At the PBE+D3(BJ) level, a two-dimensional (2D) nanosheet of CdTeMoO6 [No. 113] (1 monolayer) shows a ΔE_f of -1.5 eV/atom.